Calculated properties

Formula, System, Theory, Remark, "Core-level Sb 3d5/2 binding energy (from the vacuum level of the adsorbate-free surface, calibrated to one measured line) [eV]"
OH-terminated α-cristobalite SiO₂(101) bearing 4.9 single Si–OH groups per square nanometer, "Sb atom (in C6H18ClSb2Si2; bonded to Cl and Sb, and to O of the surface) of the adsorbed product of the step O-SbCl2* + Sb(SiMe3)3 → O-SbCl(Sb(SiMe3)2)* + SiMe3Cl (earlier: SbCl3 binds at O-H and loses Cl as HCl), areal coverage of 0.61 per square nanometer", HSE06 ΔSCF on r2SCAN+rVV10 geometries, "its lab check passed, but had no case like this; its calibration, in a metal, may not carry over; the product may have lower forms; less sure, as electrons probably drifted into a level that the hole pulls down", 535.56
NH₂/NH-terminated β-Si₃N₄(0001) with 6.0 NH₂ nm⁻² and 6.0 NH nm⁻², "Sb atom (in Cl2Sb; bonded to 2 Cl, and to N of the surface) of the adsorbed product of the step N-H* + SbCl3 → N-SbCl2* + HCl, areal coverage of 0.67 per square nanometer", HSE06 ΔSCF on r2SCAN+rVV10 geometries, "its lab check passed, but had no case like this; its calibration, in a metal, may not carry over; the product may have lower forms; less sure, as electrons probably drifted into a level that the hole pulls down", 534.92